Simulation summary

Within PBEsol, the Ti_Zn defect in zinc peroxide (ZnO₂) (Pa3̄, #205) (1 out of 8) is found to have a unit-cell parameter a of 4.898 Å, an average distance from the impurity site to the 6 nearest atoms of 1.998 Å and a relative change in volume per atom of 1.660 %.

C₂NbV₂(112̄0) (R3̄m, #166) (7.5 Å thick layer) was studied in HSE03 (remark: doubtful: it includes the strain energy of another functional's geometry), where its surface formation energy equals 3.17 J m⁻².

Within HSE06, the (010) surface of Ba3LaO4 (C2/m) (5.7 Å film) (remark: doubtful: it includes the strain energy of another functional's geometry) is found to have a surface formation energy of 0.75 J m⁻².

Al₂BaPo₄ (I422, #97) was studied in PBEsol, where its E_form equals -0.61 eV per atom.

GaRh₂V(110) (P4/mmm, #123) (7.9 Å thick layer) was studied in r2SCAN, where its ⟨dNN⟩ equals 2.532 Å, its slab thickness d between the centres of the outermost atoms equals 6.483 Å and its smallest interatomic separation equals 2.425 Å.

NbS₆V₂ (P3̄1m, #162) was studied in rVV10 (remark: doubtful: the cell and its end members may not have kept one structure), where its ΔE_mix vs. P3̄m1 VS₂ and P3̄m1 NbS₂ equals 6.386 meV per atom.

O₅SrZn₄ (C2/m, #12) was studied in r2SCAN, where its cell volume per atom equals 11.5 Å³/atom.

Within PBEsol, a neutral N interstitial in La2Ir4ZnGe3 (P-4m2) (30-atom cell) is found to have an average DOS within approximately ±0.4 eV of the Fermi level of 0.497 states/eV per atom.